Computed values

Calculations on Au2Pb in Fd-3m (+1.6% biaxial strain in the (001) plane) with r²SCAN yield a mean distance to the nearest neighbour of 2.992 Å, a shortest distance from Pb to its first shell of neighbours of 3.294 Å and a longest distance from Pb to its first shell of neighbours of 3.500 Å.
Calculations on Ca2In3As3 in P4mm, no. 99 (uniaxial strain ∥ [110]: +1%, transverse dimensions constant) with GGA-PBEsol yield a mean distance to the nearest neighbour of 2.971 Å, a shortest distance from Ca to its first shell of neighbours of 3.012 Å and a longest distance from Ca to its first shell of neighbours of 3.597 Å.
With GGA-PBEsol, we obtain for a sheet of NiV2O6 (+0.5% biaxial strain in its plane) a mean distance to the nearest neighbour of 1.718 Å, a height between the outermost atoms of 6.046 Å, a shortest distance from O to its first shell of neighbours of 1.640 Å and a longest distance from O to its first shell of neighbours of 1.785 Å.
With LDA, we obtain for BaSrHf2O6 in R3m, no. 160 (remark: doubtful) a mean distance to the nearest neighbour of 2.193 Å.
Calculations on Pd3TeSe5 in P3m1, no. 156 (keeping the Pt3TeSe5 lattice) with PBE+D3(BJ) yield a mean distance to the nearest neighbour of 2.565 Å and a mean distance from the Pd site to its 6 nearest neighbours of 2.570 Å.
Calculations on hcp Rh in P63/mmc, no. 194 (uniaxial strain ∥ [0001]: +1%, transverse dimensions constant) with GGA-PBE yield a mean distance to the nearest neighbour of 2.716 Å, a shortest distance from Rh to its first shell of neighbours of 2.716 Å and a longest distance from Rh to its first shell of neighbours of 2.724 Å.
Calculations on PbSnSSe in Pmm2, no. 25 (applied [010]–[100] shear of +3%) with GGA-PBEsol yield a mean distance to the nearest neighbour of 2.860 Å, a shortest distance from S to its first shell of neighbours of 2.754 Å and a longest distance from S to its first shell of neighbours of 3.253 Å.
Calculations on InGaAlP3 in P3m1 (+2% biaxial strain in the (0001) plane, other dimensions held) with GGA-PBEsol yield a mean distance to the nearest neighbour of 2.409 Å, a shortest distance from Ga to its first shell of neighbours of 2.382 Å and a longest distance from Ga to its first shell of neighbours of 2.442 Å.
With GGA-PBE, we obtain for In3AlO6 in Cm, no. 8 (keeping the Ga3AlO6 lattice) a mean distance to the nearest neighbour of 1.947 Å and a mean distance from the In site to its first shell of neighbours of 2.084 Å.
Calculations on CaSi2 in P6/mmm, no. 191 (keeping the BaSi2 lattice) with GGA-PBEsol yield a mean distance to the nearest neighbour of 2.721 Å and a mean distance from the Ca site to its 12 nearest neighbours of 3.441 Å.
With GGA-PBE, we obtain for a free-standing 2D crystal of Pt3Te2 (in-plane ε_xx = ε_yy = +1%) a mean distance to the nearest neighbour of 2.656 Å, a height between the outermost atoms of 5.147 Å, a shortest distance from Te to its first shell of neighbours of 2.574 Å and a longest distance from Te to its first shell of neighbours of 2.779 Å.
Calculations on WFeCo2P2 in Pmc21 (-4.5% biaxial strain in the (001) plane, other dimensions held) with GGA-PBE yield a mean distance to the nearest neighbour of 2.171 Å, a shortest distance from Co to its first shell of neighbours of 2.062 Å and a longest distance from Co to its first shell of neighbours of 2.217 Å.
With GGA-PBEsol, we obtain for cubic BaZrO3 (+2% (110) biaxial strain, out-of-plane dimension fixed) a mean distance to the nearest neighbour of 2.290 Å, a shortest distance from Zr to its first shell of neighbours of 2.116 Å and a longest distance from Zr to its first shell of neighbours of 2.137 Å.
With GGA-PBEsol, we obtain for Si2COS in Cc (-2.4% uniaxial strain along [010], other dimensions held) a mean distance to the nearest neighbour of 1.782 Å, a shortest distance from O to its first shell of neighbours of 1.641 Å and a longest distance from O to its first shell of neighbours of 1.663 Å.
With GGA-PBE, we obtain for PtRu3GeSi3 in Pm, no. 6 (keeping the PtNi3GeSi3 lattice) a mean distance to the nearest neighbour of 2.386 Å and a mean distance from the Ru site to its 10 nearest neighbours of 2.569 Å.
With PBE+D3(BJ), we obtain for NbSSe in R3m, no. 160 (+1.6% (0001) biaxial strain, out-of-plane dimension fixed) a mean distance to the nearest neighbour of 2.518 Å, a shortest distance from S to its first shell of neighbours of 2.469 Å and a longest distance from S to its first shell of neighbours of 2.469 Å.
Calculations on m-ZrO2 (+2.25% (001) biaxial strain, out-of-plane dimension fixed) with GGA-PBE yield a mean distance to the nearest neighbour of 2.107 Å, a shortest distance from O to its first shell of neighbours of 2.077 Å and a longest distance from O to its first shell of neighbours of 2.390 Å.
With GGA-PBEsol, we obtain for AuGaAl in F-43m, no. 216 (keeping the CuGaAl lattice) a mean distance to the nearest neighbour of 2.481 Å and a mean distance from the Au site to its 8 nearest neighbours of 2.481 Å.
With r²SCAN, we obtain for B3PAs2 in Imm2, no. 44 (+2.4% (100) biaxial strain, out-of-plane dimension fixed) a mean distance to the nearest neighbour of 2.027 Å, a shortest distance from As to its first shell of neighbours of 2.079 Å and a longest distance from As to its first shell of neighbours of 2.124 Å.
Calculations on Zr2Ni8AgGa in R3m, no. 160 (-3% (0001) biaxial strain, out-of-plane dimension fixed) with GGA-PBE yield a mean distance to the nearest neighbour of 2.476 Å, a shortest distance from Zr to its first shell of neighbours of 2.745 Å and a longest distance from Zr to its first shell of neighbours of 2.925 Å.
Calculations on ScInN2 in P4/mmm, no. 123 (uniaxial strain ∥ [001]: +3%, transverse dimensions constant) with GGA-PBEsol yield a mean distance to the nearest neighbour of 2.272 Å, a shortest distance from Sc to its first shell of neighbours of 2.272 Å and a longest distance from Sc to its first shell of neighbours of 2.369 Å.
Calculations on Sn2Si3Ge5 in R3m, no. 160 (-2.25% (11-20) biaxial strain, out-of-plane dimension fixed) with GGA-PBE yield a mean distance to the nearest neighbour of 2.444 Å, a shortest distance from Si to its first shell of neighbours of 2.372 Å and a longest distance from Si to its first shell of neighbours of 2.470 Å.
With GGA-PBEsol, we obtain for ZrTi3V2N6 in Pmm2 (+1.6% biaxial strain in the (001) plane, other dimensions held) a mean distance to the nearest neighbour of 2.097 Å, a shortest distance from N to its first shell of neighbours of 2.045 Å and a longest distance from N to its first shell of neighbours of 2.231 Å.
Calculations on MnCoPd3Pt3 in Pmm2, no. 25 (applied [010]–[100] shear of +4.5%) with GGA-PBE yield a mean distance to the nearest neighbour of 2.692 Å, a shortest distance from Pd to its first shell of neighbours of 2.692 Å and a longest distance from Pd to its first shell of neighbours of 2.816 Å.